Calculated properties

With WC, we obtain for In2Cu2BiSb (P-4m2) (remark: doubtful) a D(E) averaged from about 0.4 eV below to about 0.4 eV above EF of 0.496 states/eV per atom.